Cr2MnRb2Se6 [#12]; r2SCAN+rVV10; mean electron effective mass 1.00 m_e
TiNiF6 [#148]; r2SCAN+U; mean electron effective mass 32.00 m_e